Simulation summary

Q: What does r2SCAN meta-GGA give for HfTi5N5 [C2/m, no. 12]?
A: The elongation of the equilibrium shape is 1, the flatness of the equilibrium shape is 1.049, the share of the equilibrium shape on its main form of face is 33 %, the mean surface energy of the equilibrium shape is 1.69 J/m², the formation energy of a 5 nm particle is -1.638 eV per atom and the sphericity of the equilibrium shape is 0.81.

Task: estimate the the study of a defect in DD-RSH-CAM (with r²SCAN's lattice and size correction) result for Sn_i in GeSi3 [P-4m2, no. 115].
Answer: defect's donor level by DD-RSH-CAM, below the conduction-band bottom 0.10 eV and defect's deepest level by DD-RSH-CAM, from the nearer band edge 0.21 eV

Q: What does r²SCAN+rVV10 give for the (010) surface of Cd2ZnTe2Se [Cmc21]?
A: The surface energy is 0.38 J/m2.

Task: estimate the r²SCAN+D4 result for a TbB(010) slab [Cmcm, no. 63].
Answer: work function 3.46 eV

Q: What does r2SCAN meta-GGA give for an AgC3O5N5(010) slab [P21/c, no. 14] (remark: perhaps lowered by a distortion)?
A: The surface energy is 0.10 J/m2.

Task: estimate the r2SCAN meta-GGA result for V2Pt3 [I4/mmm].
Answer: volume 14.4 Å³/atom

Q: What does r²SCAN with independent particles and HSE06's gap, where absorption reaches 1 per μm give for normal spinel MgAl2O4 (gap: HSE06, wavelength: 589, thickness: 500)?
A: The photon energy at which absorption reaches 1 per μm is 7.22 eV.

Task: estimate the r2SCAN meta-GGA result for the (001) surface of La2Ni5B4 [C2/m] (no spin).
Answer: surface energy 1.32 J/m2

Q: What does RPBE give for a Zr6ZnIn5(010) slab [Cmmm, no. 65]?
A: The adsorption energy of N by RPBE is -1.57 eV.

Q: What does HSE06 hybrid DFT give for Tl2TiO3 [Pnma, no. 62]?
A: The energy of formation is -1.95 eV/atom.

Task: estimate the the study of doping limits (r²SCAN, against HSE06's band edges) result for ZnGaPS [R3m].
Answer: n-type doping limit below the conduction-band bottom 0.71 eV

Task: estimate the r2SCAN meta-GGA result for a KAlTe2(110) slab [I4/mcm, no. 140].
Answer: surface energy 0.18 J/m2

Q: What does r²SCAN+rVV10, against HSE06's band edges give for Bi_Se in Sc2GeSe4 [Fd-3m, no. 227]?
A: The defect's donor level, below the conduction-band bottom is 1.06 eV, the defect's acceptor level, above the valence-band top is 0.19 eV and the defect's deepest level, from the nearer band edge is 0.19 eV.

Q: What does DFT (PBEsol) give for a Ni2Ga2Ge(10-10) slab [P-3m1, no. 164] (no spin)?
A: The work function is 4.69 eV.

Q: What does the study of a defect (r²SCAN, against HSE06's band edges) give for Cr_Bi in Bi2O2(SO4) [C2/c, no. 15]?
A: The defect's formation energy in mid-gap, under the growth that favours it is 1.54 eV.

Task: estimate the r2SCAN meta-GGA result for a dilute Zn impurity in Ta5Si3N [P63/mcm, no. 193].
Answer: heat of solution of Zn 0.42 eV, heat of solution of Zn at saturation 0.42 eV and change of volume by one atom of Zn 1.3 Å³